Computed values

We ran r²SCAN+rVV10 on (Ga, F) co-substituted perovskite SrHfO3 (1 Ga on Hf sites and 1 F on O sites per 8 formula units) (most favorable arrangement found, P1 symmetry, no external stress) (remark: not checked against measurements) and found that its ECoN(Hf) is 6, its max. Hf displacement from ideal site is 0.12 Å, its average bond length dav of Ga is 1.997 Å, its shortest nearest-neighbour bond length at Ga sites is 1.920 Å, its ECoN(Ga) is 5.7 and its max. Ga displacement from ideal site is 0.13 Å.
We ran r²SCAN on nitrogen substituting for oxygen in amorphous indium gallium zinc oxide (In:Ga:Zn = 2:1:1) (charge +1, as N bonded to an O, with O bonded to In at 2.15 Å, In at 2.18 Å, and N bonded to Ga at 1.91 Å, Ga at 1.91 Å, In at 2.16 Å) (remark: a learned potential made the glass) and found that its d(O–N) is 1.500 Å, its highest harmonic vibrational frequency of the defect atoms (host fixed) is 829 cm-1, its QTAIM charge of that O atom is -0.90 e and its QTAIM charge of that N atom is -0.92 e.
We ran r²SCAN+rVV10//rev-vdW-DF2 on the surface reaction CH3CH(CH2)CH3_ads → CH3C(CH2)CH3_ads + H_ads on Al3Sc(111), Al/Sc termination (remark: the same calculation in rev-vdW-DF2 missed its lab check) and found that its activation energy (Ea) relative to the adsorbed reactant state is 0.73 eV.
We ran scalar-relativistic ωB97M-V on a two-atom system of uncharged Li and Mn in free space (lowest state found, E(AB) − E(A) − E(B)) (remark: not checked against measurements) and found that its interaction energy ΔE_int at 1.3 Å is 5.966 eV, its interaction energy ΔE_int at 1.4 Å is 4.424 eV, its interaction energy ΔE_int at 1.5 Å is 3.321 eV, its interaction energy ΔE_int at 1.6 Å is 2.498 eV, its interaction energy ΔE_int at 1.8 Å is 1.394 eV and its interaction energy ΔE_int at 2 Å is 0.775 eV.
We ran r²SCAN on interstitial O in amorphous InGaZnO4 (charge -2, as an oxide ion, with O bonded to Ga at 1.90 Å, Zn at 1.96 Å, Zn at 1.98 Å) (remark: a learned potential made the glass) and found that its highest harmonic vibrational frequency of the defect atoms (host fixed) is 545 cm-1 and its QTAIM charge of that O atom is -1.30 e.
When the reaction [C4H9N]H* + Ru(EtCp)2 → [C4H9N]Ru(EtCp)* + EtCpH (Ru(EtCp)2 = bis(ethylcyclopentadienyl)ruthenium) at a full inhibitor layer of butylamine (bound by BuNH2 → C4H10N* + ½ H2; 5.6 per nm²), less one molecule per cell, on clean TiN(100) (surface cell area 1.78 nm², p = 10 Pa) is calculated with transition-state theory on optB88-vdW//r²SCAN+rVV10 (remark: not checked against measurements; a lower path may exist; from a constrained structure, not a true saddle; the final products' energy is unknown; with estimated vibrations), the base-10 logarithm of the per-site net rate in s⁻¹ at 150 °C, assuming no competing reactions is -63.5, the base-10 logarithm of the per-site net rate in s⁻¹ at 250 °C, assuming no competing reactions is -51.6 and the base-10 logarithm of the per-site net rate in s⁻¹ at 350 °C, assuming no competing reactions is -43.4.
We ran r²SCAN on r²SCAN+rVV10 geometries on intact adsorbed iPrOH on OH-terminated m-HfO2(-111) (terminal OH: 2.3 nm⁻², bridging OH: 2.3 nm⁻²) (θ = 0.76 nm⁻²) and found that its ΔE_vac relative to the adsorbate-free surface is -0.47 eV.
When a two-atom system of uncharged Cu and Hg in free space (μ < 0 if Hg is δ−, lowest-energy electronic solution found) is calculated with scalar-relativistic r²SCAN, the net electric dipole at a pair distance of 0.35 Å is -1.87 D, the net electric dipole at a pair distance of 0.4 Å is -2.84 D, the net electric dipole at a pair distance of 0.45 Å is -1.38 D, the net electric dipole at a pair distance of 0.5 Å is -1.73 D, the net electric dipole at a pair distance of 0.6 Å is -0.89 D and the net electric dipole at a pair distance of 0.7 Å is 0.01 D.
When a F-for-N substitution next to a missing Ga atom in GaN (charge +2, spin 3/2, about Cs symmetry, nucleus: Ga with 4 N at 1.93 to 1.94 Å, 1.94 Å from the atom with the most spin, mean of 2 alike) is calculated with r²SCAN on HSE06 geometries (remark: a state with opposed spins is lower; the ground state is unsure), the ⁶⁹Ga nuclear quadrupole coupling eQV_zz/h is 8.42 MHz and the spin-up minus spin-down electron count in the atom's Voronoi cell is -0.004 electrons.
We ran r²SCAN+rVV10 on antipolar orthorhombic (Pbca) ZrO2 with Sc on 6.25% of the cation sites and compensating vacancies on 1.56% of the O sites (clamped to the polar phase's (111) plane at +2% biaxial strain, in its own lowest orientation, one quasi-random Zr30Sc2O63 cell) and found that its ECN of Sc is 6.3, its average first-shell bond length of Sc is 2.160 Å, its ECN of Zr is 6.7, its average first-shell bond length of Zr is 2.159 Å, its ECN of O is 3.4 and its average first-shell bond length of O is 2.158 Å.
When RuO3/Ru(10-11) is calculated with rev-vdW-DF2 (remark: this method missed its lab check), the adsorption energy (negative values indicate binding) is -5.67 eV and the E_form (ref. Ru(s), H2O(g), H2(g)) is 0.38 eV.
When an O vacancy with added S near the interface of amorphous HfO2 on amorphous In2O3 (2.0 Å into the amorphous HfO2 from interface 1) is calculated with r²SCAN (remark: one site in one model; includes a wider rearrangement of the stack; the same calculation in HSE06 missed its lab check), the E(+4/+2) − EV, with EV of amorphous In2O3 is 1.09 eV.
When an In atom (neighbours O at 2.10, 2.11, 2.13 and 2.31 Å; H at 1.82 and 2.29 Å; nearest metal In at 3.17 Å; 1.82 Å from the defect) at an O vacancy holding two H (charge 0; as two H on metals; the missing O was bonded to 3 In and 1 Zn; nearest metals In at 2.1 Å, In at 2.1 Å, In at 2.1 Å, In at 3.3 Å and In at 3.8 Å) in a-In–Ga–Zn–O with cation ratio In:Ga:Zn = 4:1:1 is calculated with HSE06 on r²SCAN geometries (remark: such values missed their lab check, which had only other elements; a learned potential made the glass; includes a lasting rearrangement of the glass), the ¹¹⁵In quadrupolar coupling constant C_Q is -243 MHz and the asymmetry parameter of the nuclear quadrupole interaction is 0.45.
We ran rev-vdW-DF2 on Ta(NtBu)(NEt2)3 adsorbed on bare Mo(110) (coverage 0.65 per nm², intact) and found that its shortest bond length between an Ta atom of the adsorbate and an Mo atom of the surface is 2.72 Å.
When a Hf atom (bonded to 5 O at 2.05 to 2.15 Å and 1 F at 2.17 Å; bonded to the added F; 3.0 Å into the orthorhombic Hf0.5Zr0.5O2 from the electrode's outer plane that the polarization points towards) at F on O's site (2.0 Å into the orthorhombic Hf0.5Zr0.5O2 from the electrode's outer plane that the polarization points towards) in a stack of TiN(111)/orthorhombic Hf0.5Zr0.5O2/TiN(111) stack with 5.6 additional O atoms per nm² is calculated with LAK ΔSCF on r²SCAN geometries (remark: atoms' shifts narrowly missed their lab check; one small model of the interface; the oxide has a head-to-head domain wall; without the defect, a final state screened by an electron from the metal, up to 1 eV under the poorly screened one; a final state screened by an electron from the metal, up to 1 eV under the poorly screened one; the frozen core made Hf's shifts 21% too large in test molecules), the Hf 4f CLS vs. the same atom with the defect absent is -0.42 eV.
We ran scalar-relativistic r²SCAN on a two-atom system of uncharged Xe and Ta in free space (lowest state found, E(AB) − E(A) − E(B)) (remark: not checked against measurements; lacks spin-orbit coupling, which matters here) and found that its interaction energy ΔE_int at 1.2 Å is 139.7 eV, its interaction energy ΔE_int at 1.3 Å is 95.86 eV, its interaction energy ΔE_int at 1.4 Å is 66.02 eV, its interaction energy ΔE_int at 1.5 Å is 45.36 eV, its interaction energy ΔE_int at 1.6 Å is 31.19 eV and its interaction energy ΔE_int at 1.8 Å is 14.73 eV.